| compound | symmetry | case | theory | remark | result |
|---|---|---|---|---|---|
| Sr2Mg3Ag2 | C2/m | Zn replacing Mg (Zn_Mg) (next to 4 Ag and 2 Mg), 1/12 substitution | MS0 | doubtful: it includes the strain energy of another functional's geometry | substitution energy 0.12 eV |
| Mg2Cd4S4TeSe | Cm | - | DFT-LDA | doubtful: it includes the strain energy of another functional's geometry | formation energy -0.82 eV/atom |
| Sb3Te2 | R-3m | P replacing Te (P_Te), 1/26 substitution | r²SCAN | - | substitution energy 1.09 eV |
| Mg3Y4Ag | P4/mmm | - | r²SCAN | - | density of states within about 0.4 eV of the Fermi level 0.891 states/eV per atom |
| InCuGa2O4 | C2/m | neutral Ga antisite on the Cu site (Ga_Cu), calculated in a cell of 32 atoms | r²SCAN | - | density of states within about 0.4 eV of the Fermi level 0.143 states/eV per atom |
| Ag4Zn5(1 0 0) surface | I4/mmm | 16.5 Å slab | GGA-PBEsol | - | work function 4.26 eV |
| Ni5GaAs | P4/mmm | - | r²SCAN | - | calculated band gap 0.00 eV |
| CaCo2Si2N | I4/mmm | - | r²SCAN | - | density of states within about 0.2 eV of the Fermi level 0.581 states/eV per atom |
| CsMg3CdAs3 | Pmm2 | neutral Cd vacancy defect (Vac_Cd), calculated in a cell of 32 atoms | r²SCAN | - | calculated widest gap near the Fermi level 1.603 eV; calculated gap between filled and empty levels 0.000 eV |
| TiNb2Ga4 | I4/mmm | Hf replacing Ti (Hf_Ti), 1/4 substitution | r²SCAN+D3(BJ) | - | substitution energy -0.59 eV |
| LaRh2Zn5(0 1 0) surface | Immm | 11.2 Å slab | r²SCAN | - | surface energy 1.11 J/m2 |
| Ti6Ga2O(1 1 1) surface | Fm-3m | 9.3 Å slab | HSE | - | work function 4.37 eV |